Computed values

Task: estimate the r2SCAN+rVV10 on rev-vdW-DF2 geometries result for an ordered monolayer of C6H6O (R-OH → RO* + H*, R = phenyl, H* on a surface anion) on pristine (1̄11) facet of monoclinic-phase ZrO₂ (coverage 4.51 molecules nm⁻², 2 per surface cell) (remark: this kind of calculation missed its lab check; such changes were mostly too negative).
Answer: surface-dipole contribution to the work function change on coating (vacuum-level step, no band bending) -0.40 eV

Task: estimate the optB88-vdW on rev-vdW-DF2 geometries result for an ordered monolayer of the phosphonic acid C11H23O3P (R-PO(OH)2 → RPO3H* + ½ H2, R = undec-10-enyl) on unmodified tantalum (110) (coverage 3.72 molecules nm⁻², 2 per surface cell) (remark: this kind of calculation missed its lab check; such changes were mostly too negative; noisy by about 0.05 eV).
Answer: work function difference (coated minus uncoated) -2.10 eV

Q: What does optB88-vdW on rev-vdW-DF2 geometries give for an ordered monolayer of the amine C4H11N (R-NH2 → RNH2*, R = butyl) on unmodified silver (111) (coverage 3.97 molecules nm⁻², 2 per surface cell) (remark: this kind of calculation missed its lab check; such changes were mostly too negative; noisy by about 0.05 eV; not every molecule is bonded to the surface)?
A: The work function difference (coated minus uncoated) is -1.56 eV.

Task: estimate the optB88-vdW on rev-vdW-DF2 geometries result for an ordered monolayer of the phosphonic acid C7H9O3P (R-PO(OH)2 → RPO3H* + ½ H2, R = benzyl) on unmodified cobalt (0001) (coverage 3.81 molecules nm⁻², 2 per surface cell) (remark: this kind of calculation missed its lab check; such changes were mostly too negative; noisy by about 0.05 eV).
Answer: work function difference (coated minus uncoated) -1.78 eV